DFT results

When YO(NO$_3$) in Pcca is calculated with r2SCAN+rVV10, the rms vibrational amplitude of O in the a direction at 298 K is 0.108 angstrom, the root mean square displacement (RMSD) of O along the crystallographic b axis at 298 K is 0.102 angstrom and the 298 K rms displacement ⟨u_c²⟩^(1/2) of oxygen atoms is 0.110 angstrom.